Simulation summary

crystal & space group & theory & remark & energy relative to the composition-weighted average of BaPtZnIn and BaPtAlIn in their R3m forms [meV/atom] \\
\hline
Ba₃Pt₃AlZn₂In₃ & #8 & HSE & doubtful & -9.078 \\